Simulation summary

Within PET-MAD-S 1.6 (machine-learned potential), scandium indium aluminum nitride (Sc₂InAlN₄) (space group R3̄m, #166) (remark: without LO-TO splitting) is found to have a top optical phonon of 721 cm-1. Ag5Pd (space group P-62m) was studied in PBEsol (remark: without LO-TO splitting), where its top optical phonon equals 185 cm-1. Within r²SCAN+D3(BJ), Al₄CCl₆O (space group R3m, #160) (remark: without LO-TO splitting) is found to have a top optical phonon of 2120 cm-1. Within PET-OMat-S (machine-learned potential), intermetallic MgMnCo₂ (space group P4/mmm, #123) (-0.75% biaxial strain in the (001) plane) (remark: without LO-TO splitting) is found to have a top optical phonon of 303 cm-1.